Q: What does DD-PBE0 on HSE06 geometries give for the (Ga_Zr–C_O) defect complex in baddeleyite (ZrO2) (charge 0, spin 1/2, on the O site with 3 Zr at a mean 2.09 Å, about C1 symmetry, nucleus: Zr with 7 O at 2.04 to 2.35 Å, 3.32 Å from the atom with the most spin) (remark: this charge is never the stable one; the isotropic part lacks core polarization)?
A: The ⁹¹Zr dipolar hyperfine term T (A∥ = a_iso + 2T) is -1.61 MHz.